Computed values

| Crystal | Case | Functional | Remark | NQCC C_Q for ¹⁷O [MHz] |
|---|---|---|---|---|
| amorphous InGaZnO4 of low density (5.53 g/cm³) | O atom (bonded to 2 Ga and 1 Zn; 2.59 Å from the defect) at an O vacancy holding one H (charge +1; as H on metal; the missing O was bonded to 1 Ga and 2 Zn; nearest metals Ga at 1.7 Å, Zn at 1.8 Å, Zn at 2.4 Å, Zn at 3.3 Å and Zn at 3.4 Å) | HSE06 on r²SCAN geometries | such values missed their lab check; a learned potential made the glass | 5.02 |